compound	case	method	remark	activation energy from the adsorbed reactant [eV]
the reaction CH3CH2CHC* → CH3CHCHC* + H* on Ru(10-15)	-	RPBE//rev-vdW-DF2	-	0.28
the reaction Mo(CH2CHCH2)Cp(CO)2* → Mo(CH2CHCH)Cp(CO)2* + H* on Mo(110) precovered with 1.1 (Cp) per nm²	1.75 nm² cell	r2SCAN+rVV10//rev-vdW-DF2	the same calculation in rev-vdW-DF2 missed its lab check on clean surfaces' barriers; it may split as it lands	0.61
cyclopentadienyl formation on Rh(111) via cyclo[CH(O)CHCHCHCH]* → C5H5* + O*	-	RPBE//rev-vdW-DF2	-	0.66
reaction Ir(EtCp)(chd)* → Ir(EtCp)* + chd* on Ir(211) precovered with 1.6 (EtCp) per nm²	1.82 nm² cell, chd: 1,3-cyclohexadiene	RPBE//rev-vdW-DF2	the reactant is unbound in this method, so this means little	0.49
the reaction NO* → N* + O* on Mo/N-terminated β-Mo2N(001)	-	rev-vdW-DF2	this method missed its lab check	0.31
dissociation of adsorbed Al(C2H5)F into adsorbed Al(C2H5) and F on the Al/Rh-terminated RhAl(110) surface	-	rev-vdW-DF2	this method missed its lab check	0.78